DFT results

At the band alignment in G0W0 (on r2SCAN's bands) level, the (100) surface of CaBi2Ta2O9 (space group Cmc21) shows an ionisation energy by G0W0 of 8.71 eV, an electron affinity by G0W0 of 4.03 eV, a barrier for holes from CdTe by G0W0 at the most stable face of 2.42 eV, a limiting barrier from CdTe by G0W0 of 0.46 eV and a barrier for electrons from CdTe by G0W0 at the most stable face of 0.46 eV.
According to band alignment in G0W0 (on r2SCAN's bands), CdGaSbS(010) surface (space group Pca2₁) has an ionisation energy by G0W0 of 5.66 eV and an electron affinity by G0W0 at the most stable face of 4.19 eV.
According to band alignment in G0W0 (on r2SCAN's bands), Ga₄GeC₄(10-10) surface (space group P6₃mc) has an ionisation energy by G0W0 of 4.98 eV and an electron affinity by G0W0 of 3.40 eV.
According to band alignment in G0W0 (on r2SCAN's bands), Sc₂O₂S(0001) surface (space group P6₃/mmc) (remark: about 0.5 eV more on a face of like energy) has an ionisation energy by G0W0 of 6.42 eV and an electron affinity by G0W0 at the most stable face of 2.55 eV.
According to band alignment in G0W0 (on r2SCAN's bands), the (010) surface of CdAlSbTe (space group Pmn21) (against: water) has an ionisation energy by G0W0 of 5.77 eV, an electron affinity by G0W0 of 3.84 eV, a margin for making hydrogen at pH 7 by G0W0 of 0.19 eV, a margin for making oxygen at pH 7 by G0W0 of 0.51 eV and a limiting margin for splitting neutral water by G0W0 at the most stable face of 0.19 eV.